When Na3Y(PO4)2 in C2/m is calculated with r²SCAN, the field gradient Vzz (Y) is -5.89 ×10²¹ V/m², the field gradient's asymmetry (Y) is 0.53, the field gradient Vzz (P) is -1.99 ×10²¹ V/m² and the field gradient's asymmetry (P) is 0.33.
We ran HSE06 on LaNiCuAs2 in I-4m2 and found that its calculated band gap is 0.00 eV.
We ran r²SCAN on Ca4Pd5P5 in Cmcm and found that its states at the Fermi level per eV per atom of its element (Ca 3d) is 0.20, its states at the Fermi level per eV per atom of its element (Pd 4d) is 0.29 and its states at the Fermi level per eV per atom of its element (P 3p) is 0.42.
We ran r2SCAN+rVV10 on C18H4N2O4 in P21/c and found that its electron density of states mass is 5.0 m_e, its effective density of conduction states at 300 K is 2.8e+20 per cm³, its distance to the next conduction band is 0.00 eV, its hole mass is 8.2 m_e, its hole density of states mass is 11 m_e and its effective density of valence states at 300 K is 9.6e+20 per cm³.
When La5Co4 in C2/m is calculated with r²SCAN, the nearest neighbours (Co–Co) is 2.24 Å and the nearest neighbours (La–Co) is 2.90 Å.
We ran r²SCAN on Ag5Zn4 in I4/mmm and found that its plasma frequency is 8.23 eV, its rms Fermi velocity is 12.9 ×10⁵ m/s, its resistivity times mean free path is 9.52 ×10⁻¹⁶ Ω m², its lowest plasma frequency is 8.01 eV, its highest plasma frequency is 8.66 eV and its resistivity times mean free path along best axis is 8.83 ×10⁻¹⁶ Ω m².
We ran r2SCAN+rVV10 on Na2InAlTe4 in I-4 and found that its electron mass (in the ab plane) is 0.29 m_e and its electron mass (along c) is 0.35 m_e.
When Sr3Ag2Ga4 in C2/m is calculated with r²SCAN, the nearest neighbours (Ga–Ga) is 2.57 Å, the nearest neighbours (Ag–Ga) is 2.67 Å and the nearest neighbours (Sr–Ga) is 3.31 Å.